At the rev-vdW-DF2//r²SCAN+rVV10 level, the reaction O-H* + HfCl4 → O-HfCl3* + HCl (first ligand exchange) on amorphous SiO2 with 4.1 OH per nm² (1.45 nm² cell) (remark: not checked against measurements; one patch of a glass that a learned potential made; the reference surface relaxed to a lower form) shows an adsorption energy before reaction (negative if bound) of -1.02 eV, a reaction energy (from the separated reactants to the separated products) of -0.41 eV, a reaction energy (from the separated reactants to the adsorbed products, before desorption) of -0.70 eV and a desorption energy of the gaseous product of 0.29 eV.
At the RPBE//r²SCAN+rVV10 level, the reaction Si-H* + MgCp2 → Si-Mg(C5H5)* + CpH (ligand exchange on a hydrogen-ended surface) on Si(100)-(2×1), with one H on each dimer atom (1.18 nm² cell) (remark: not checked against measurements) shows an adsorption energy before reaction (negative if bound) of 0.35 eV, a reaction energy (from the separated reactants to the separated products) of 0.56 eV, a reaction energy (from the separated reactants to the adsorbed products, before desorption) of 1.11 eV and a desorption energy of the gaseous product of -0.54 eV.